SnTi2S2Se4 in C2; r2SCAN+D3(BJ); lowest optical phonon at the zone centre (negative if imaginary) 42.29 cm⁻¹
InGaPSb in Pmm2; SCAN0; theoretical band gap 1.39 eV
Pb3S2BrCl in Cm; HSE06; theoretical smallest direct gap 2.135 eV
Zn3Al in I4/mmm; r2SCAN+rVV10; density of states within about 0.2 eV of the Fermi level 0.275 states/eV per atom; mean Fermi velocity 14.47 10⁵ m/s
Pd2Si3 in P63/mmc, ε_[0001] = +2.4%, uniaxial; r2SCAN+rVV10; density of states within about 0.2 eV of the Fermi level 0.263 states/eV per atom; energy relative to the unstrained cell 4.250 meV/atom; uniaxial stress, positive in tension 3.452 GPa
MgZr2O5 in Cmcm; HSE06+BSE; binding energy of the lowest direct exciton 0.869 eV; energy of the lowest bright exciton 5.474 eV; refractive index at 589 nm with excitons 2.015
Rh3P3I5F in P31m; r2SCAN+D3(BJ) (remark: doubtful: the gap is so narrow that the bands may be inverted); mean electron mass 0.47 electron masses
GaAl2P2As in P3m1; HSE06; theoretical band gap 2.11 eV
MgCdTe2 in P-4m2, +2.4% biaxial strain in the (001) plane; SG4; energy relative to the unstrained cell 3.937 meV/atom; mean in-plane stress, positive in tension 0.784 GPa
CaF2-type CoSi2; PBEsol; energy of formation -0.58 eV per atom [experiment: formation enthalpy = -24.6 kcal/mol (298 K)]
Ti2ZrS4Se2 in P3m1, (0001) in-plane biaxial strain of +1%, no out-of-plane cell relaxation; r2SCAN+D3(BJ) (remark: without LO-TO splitting); top optical phonon 355 cm⁻¹
ScAgW2O8 in I-4m2, under 7.5 GPa; PBEsol (remark: doubtful); static permittivity 13.0
SrLaCo2N2 in P-4m2; PBEsol; lowest optical phonon at the zone centre (negative if imaginary) 97.08 cm⁻¹
BaPbBO3Br in P3; r2SCAN; energy of formation -2.39 eV per atom
Zr2CrFe3 in R-3m; r2SCAN (remark: not the ground state; doubtful); density 7.319 g/cm³; mean distance to the nearest neighbour 2.668 Å; lattice constant a 5.043 Å; lattice constant c 12.42 Å; mean distance from Fe to its 12 nearest neighbours 2.744 Å
Cu3AsTe4 in I-42m; PBEsol; theoretical band gap 0.00 eV